First-principles data

amorphous phase of La2Si2O7, reaction La-O + CH3OH → La-OCH3 + H-O of one molecule with one La-O bond, for one 2.74 Å bond chosen as representative, with 7 O around the La under attack and 4 La around the leaving O, at 94°, 105° and 133° to the bond
functional: transition-state theory on r2SCAN+rVV10
remark: not checked against measurements; a learned potential made the glass; other bonds change too; may be several orders of magnitude too high; the search is unsure in glasses with a metal; no tunnelling or back reaction
log10 of the first-order rate constant in s⁻¹ at 25 °C for a molecule adjacent to the bond: 9.0
common logarithm of the rate per bond in s⁻¹ at sorption equilibrium with 1 bar of gas at 25 °C: -26.3

N migration at Mo(111) (toward the bulk), 9.7 nitrogen adatoms per square nanometer (5 per cell), all left on the surface but the most weakly bound, which moves from its best surface site to its best buried site no deeper than 2.15 Å
functional: r2SCAN+rVV10 + harmonic transition-state theory on rescaled rev-vdW-DF2 geometries and vibrations
remark: not checked against measurements; the layer reconstructs the surface, and other reconstructions may be lower; a whole plane shifted sideways, so it may depend on the slab's size; rough, as the saddle is mainly a motion of other atoms; the saddle leads to a state with another adatom moved
common logarithm of the first-order rate constant (s⁻¹) at 200 °C: -10.5
common logarithm of the first-order rate constant (s⁻¹) at 300 °C: -6.4
common logarithm of the first-order rate constant (s⁻¹) at 400 °C: -3.5

penetration of atomic fluorine into the silicon-terminated (021) surface of ZrSi2, axis convention c < a < b, Γ_F = 9.8 nm⁻² (6 atoms per cell), only the most weakly bound adatom moves, most stable surface site → most stable site 0–2.58 Å deep
functional: BEEF-vdW + harmonic transition-state theory on rescaled rev-vdW-DF2 geometries and vibrations
remark: not checked against measurements; a whole plane shifted sideways, so it may depend on the slab's size; the saddle leads to a state with another adatom moved
common logarithm of the first-order rate constant (s⁻¹) at 200 °C: -31.3
common logarithm of the first-order rate constant (s⁻¹) at 300 °C: -23.6
common logarithm of the first-order rate constant (s⁻¹) at 400 °C: -18.3

outward hopping of N atoms at the RuAl(110) surface with Al/Ru termination, 1.3 N/nm², most stable site at 2.15–4.3 Å depth → most stable site at depth ≤ 2.15 Å
functional: r2SCAN+rVV10 + harmonic transition-state theory on rescaled rev-vdW-DF2 geometries and vibrations
remark: not checked against measurements; the slab may have a lower magnetic state
common logarithm of the first-order rate constant (s⁻¹) at 200 °C: -3.4
common logarithm of the first-order rate constant (s⁻¹) at 300 °C: -0.5
common logarithm of the first-order rate constant (s⁻¹) at 400 °C: 1.6

outward diffusion of H at the Al-terminated γ-TiAl(110) surface, indices of the four-atom cell, 1.5 H atoms/nm², from its most stable site 2.15 to 5 Å deep to that up to 2.15 Å deep, no tunneling
functional: rev-vdW-DF2 + harmonic transition-state theory
remark: not checked against measurements
common logarithm of the first-order rate constant (s⁻¹) at 200 °C: 6.3
common logarithm of the first-order rate constant (s⁻¹) at 300 °C: 7.5
common logarithm of the first-order rate constant (s⁻¹) at 400 °C: 8.2